Calculated properties

Task: estimate the DFT (r2SCAN) result for Al₄GaP₅ in Imm2 (at 300 kelvin).
Answer: 50% quantile of the κL-weighted phonon frequency distribution for a 100 nm grain size 129 cm^-1 and 90% quantile of the κL-weighted phonon frequency distribution for a 100 nm grain size 234 cm^-1

Task: estimate the DFT (r2SCAN) result for AgCuAl2S4 in I-42m (at 600 K).
Answer: 50% quantile of the κL-weighted phonon frequency distribution for a 100 nm grain size 116 cm^-1 and 90% quantile of the κL-weighted phonon frequency distribution for a 100 nm grain size 245 cm^-1

Task: estimate the DFT (r2SCAN) result for RhTaGe in F4̄3m (at 600 kelvin).
Answer: 50% quantile of the κL-weighted phonon frequency distribution for a 100 nm grain size 98 cm^-1 and 90% quantile of the κL-weighted phonon frequency distribution for a 100 nm grain size 175 cm^-1

Task: estimate the r2SCAN+U result for FeYO₄ in I4₁/amd (at 300 kelvin).
Answer: 50% quantile of the κL-weighted phonon frequency distribution for a 100 nm grain size 91 cm^-1 and 90% quantile of the κL-weighted phonon frequency distribution for a 100 nm grain size 201 cm^-1

Task: estimate the r2SCAN+U result for CoGeO₃ in C2/c (at 300 kelvin).
Answer: 50% quantile of the κL-weighted phonon frequency distribution for a 100 nm grain size 87 cm^-1 and 90% quantile of the κL-weighted phonon frequency distribution for a 100 nm grain size 226 cm^-1

Task: estimate the r2SCAN+rVV10 result for CuSe₂O₅ in C2/c (at 300 kelvin).
Answer: 50% quantile of the κL-weighted phonon frequency distribution for a 100 nm grain size 54 cm^-1 and 90% quantile of the κL-weighted phonon frequency distribution for a 100 nm grain size 317 cm^-1

Task: estimate the DFT (r2SCAN) result for Al3O4F in Cc (at 600 K).
Answer: 50% quantile of the κL-weighted phonon frequency distribution for a 100 nm grain size 149 cm^-1 and 90% quantile of the κL-weighted phonon frequency distribution for a 100 nm grain size 435 cm^-1

Q: What does r2SCAN+rVV10 give for AlYSe₃ in Cmc2₁ (at 600 kelvin)?
A: The 50% quantile of the κL-weighted phonon frequency distribution for a 100 nm grain size is 45 cm^-1 and the 90% quantile of the κL-weighted phonon frequency distribution for a 100 nm grain size is 125 cm^-1.

Q: What does DFT (r2SCAN) give for HoPS4 in I41/acd (at 600 K)?
A: The 50% quantile of the κL-weighted phonon frequency distribution for a 100 nm grain size is 33 cm^-1 and the 90% quantile of the κL-weighted phonon frequency distribution for a 100 nm grain size is 86 cm^-1.

Q: What does DFT (r2SCAN) give for Zn₂Sr₃P₄ in C2/m (at 300 kelvin)?
A: The 50% quantile of the κL-weighted phonon frequency distribution for a 100 nm grain size is 65 cm^-1 and the 90% quantile of the κL-weighted phonon frequency distribution for a 100 nm grain size is 150 cm^-1.

Task: estimate the DFT (r2SCAN) result for AlSiCN in P3m1 (at 300 kelvin).
Answer: 50% quantile of the κL-weighted phonon frequency distribution for a 100 nm grain size 281 cm^-1 and 90% quantile of the κL-weighted phonon frequency distribution for a 100 nm grain size 451 cm^-1

Task: estimate the DFT (r2SCAN) result for Ag₂TeO₄ in C2/m (at 300 kelvin).
Answer: 50% quantile of the κL-weighted phonon frequency distribution for a 100 nm grain size 105 cm^-1 and 90% quantile of the κL-weighted phonon frequency distribution for a 100 nm grain size 305 cm^-1

Task: estimate the DFT (r2SCAN) result for NbP₂S₈ in P4̄n2 (at 300 kelvin).
Answer: 50% quantile of the κL-weighted phonon frequency distribution for a 100 nm grain size 40 cm^-1 and 90% quantile of the κL-weighted phonon frequency distribution for a 100 nm grain size 111 cm^-1

Q: What does DFT (r2SCAN) give for Cu4TiSe4 in I-42m (at 300 K)?
A: The 50% quantile of the κL-weighted phonon frequency distribution for a 100 nm grain size is 40 cm^-1 and the 90% quantile of the κL-weighted phonon frequency distribution for a 100 nm grain size is 72 cm^-1.

Q: What does r2SCAN+rVV10 give for Sn₂MnTe₄ in C2/m (at 300 kelvin)?
A: The 50% quantile of the κL-weighted phonon frequency distribution for a 100 nm grain size is 33 cm^-1 and the 90% quantile of the κL-weighted phonon frequency distribution for a 100 nm grain size is 77 cm^-1.

Q: What does DFT (r2SCAN) give for RuCa₃LiO₆ in R3̄c (at 300 kelvin)?
A: The 50% quantile of the κL-weighted phonon frequency distribution for a 100 nm grain size is 84 cm^-1 and the 90% quantile of the κL-weighted phonon frequency distribution for a 100 nm grain size is 263 cm^-1.

Q: What does DFT (r2SCAN) give for rock-salt AlN (at 600 kelvin)?
A: The 50% quantile of the κL-weighted phonon frequency distribution for a 100 nm grain size is 332 cm^-1 and the 90% quantile of the κL-weighted phonon frequency distribution for a 100 nm grain size is 549 cm^-1.

Task: estimate the DFT (r2SCAN) result for RhPtCuS₄ in Imma (at 300 kelvin).
Answer: 50% quantile of the κL-weighted phonon frequency distribution for a 100 nm grain size 75 cm^-1 and 90% quantile of the κL-weighted phonon frequency distribution for a 100 nm grain size 156 cm^-1

Task: estimate the DFT (r2SCAN) result for U₂FeS₅ in C2/c (at 300 kelvin).
Answer: 50% quantile of the κL-weighted phonon frequency distribution for a 100 nm grain size 45 cm^-1 and 90% quantile of the κL-weighted phonon frequency distribution for a 100 nm grain size 132 cm^-1

Task: estimate the DFT (r2SCAN) result for HfCuRbSe₂S in Cmcm (at 300 kelvin).
Answer: 50% quantile of the κL-weighted phonon frequency distribution for a 100 nm grain size 52 cm^-1 and 90% quantile of the κL-weighted phonon frequency distribution for a 100 nm grain size 128 cm^-1

Task: estimate the DFT (r2SCAN) result for CuAg₃F₈ in R3̄m (at 300 kelvin).
Answer: 50% quantile of the κL-weighted phonon frequency distribution for a 100 nm grain size 62 cm^-1 and 90% quantile of the κL-weighted phonon frequency distribution for a 100 nm grain size 240 cm^-1

Task: estimate the r2SCAN+rVV10 result for Mn₃Cs₂Se₄ in Ibam (at 300 kelvin).
Answer: 50% quantile of the κL-weighted phonon frequency distribution for a 100 nm grain size 42 cm^-1 and 90% quantile of the κL-weighted phonon frequency distribution for a 100 nm grain size 120 cm^-1

Q: What does r2SCAN+U give for BiMnO₅P in P1̄ (at 600 kelvin)?
A: The 50% quantile of the κL-weighted phonon frequency distribution for a 100 nm grain size is 45 cm^-1 and the 90% quantile of the κL-weighted phonon frequency distribution for a 100 nm grain size is 292 cm^-1.

Q: What does r2SCAN+rVV10 give for Cs₂Ge₂S₅ in C2/c (at 300 kelvin)?
A: The 50% quantile of the κL-weighted phonon frequency distribution for a 100 nm grain size is 20 cm^-1 and the 90% quantile of the κL-weighted phonon frequency distribution for a 100 nm grain size is 57 cm^-1.

Task: estimate the DFT (r2SCAN) result for PdNa₂S₂ in Cmc2₁ (at 300 kelvin).
Answer: 50% quantile of the κL-weighted phonon frequency distribution for a 100 nm grain size 73 cm^-1 and 90% quantile of the κL-weighted phonon frequency distribution for a 100 nm grain size 142 cm^-1

Task: estimate the DFT (r2SCAN) result for Ba₃Nb₂O₁₈P₄ in P1̄ (at 300 kelvin).
Answer: 50% quantile of the κL-weighted phonon frequency distribution for a 100 nm grain size 60 cm^-1 and 90% quantile of the κL-weighted phonon frequency distribution for a 100 nm grain size 389 cm^-1

Task: estimate the DFT (r2SCAN) result for MnLaN₂ in Pmmn (at 600 kelvin).
Answer: 50% quantile of the κL-weighted phonon frequency distribution for a 100 nm grain size 111 cm^-1 and 90% quantile of the κL-weighted phonon frequency distribution for a 100 nm grain size 488 cm^-1

Task: estimate the DFT (r2SCAN) result for LiBC in P6₃/mmc (at 300 kelvin).
Answer: 50% quantile of the κL-weighted phonon frequency distribution for a 100 nm grain size 339 cm^-1 and 90% quantile of the κL-weighted phonon frequency distribution for a 100 nm grain size 721 cm^-1

Q: What does DFT (r2SCAN) give for Cd₂CaAs₂ in P3̄m1 (at 300 kelvin)?
A: The 50% quantile of the κL-weighted phonon frequency distribution for a 100 nm grain size is 47 cm^-1 and the 90% quantile of the κL-weighted phonon frequency distribution for a 100 nm grain size is 145 cm^-1.

Q: What does DFT (r2SCAN) give for Zn₄OS₃ in P4̄3m (at 300 kelvin)?
A: The 50% quantile of the κL-weighted phonon frequency distribution for a 100 nm grain size is 67 cm^-1 and the 90% quantile of the κL-weighted phonon frequency distribution for a 100 nm grain size is 148 cm^-1.

Task: estimate the DFT (r2SCAN) result for Zn₃Ca₃Te₂O₁₂ in Ia3̄d (at 600 kelvin).
Answer: 50% quantile of the κL-weighted phonon frequency distribution for a 100 nm grain size 53 cm^-1 and 90% quantile of the κL-weighted phonon frequency distribution for a 100 nm grain size 136 cm^-1

Q: What does r2SCAN+U give for cobalt blue (Al₂CoO₄) (at 600 kelvin)?
A: The 50% quantile of the κL-weighted phonon frequency distribution for a 100 nm grain size is 134 cm^-1 and the 90% quantile of the κL-weighted phonon frequency distribution for a 100 nm grain size is 400 cm^-1.